compound, case, functional, F_restoring on Nb at t = 142.44 fs [eV/Å], F_restoring on Nb at t = 178.44 fs [eV/Å], F_restoring on Nb at t = 226.44 fs [eV/Å]
bare Nb(100) surface, "recoil ejection of Nb from the surface, outermost niobium atom, bonded to 9 Nb neighbors in the surface, launched outward along the normal with 7.7 eV, 0.87 nm² surface cell at 0 K, one trajectory", r2SCAN molecular dynamics, 0.69, 0.41, 0.22